First-principles data

CaY2GeO6 [R-3] by RS-DDH → calculated bandgap 6.76 eV
orthorhombic Co₂InB₂ [Cmmm] by PBEsol+SOC → calculated bandgap 0.00 eV
tetragonal BaBe₂P₂ [I4/mmm] by mBEEF → calculated bandgap 0.74 eV
tetragonal PdAuSn₄ [P4/mmm] by DFT-HSE06 → calculated bandgap 0.00 eV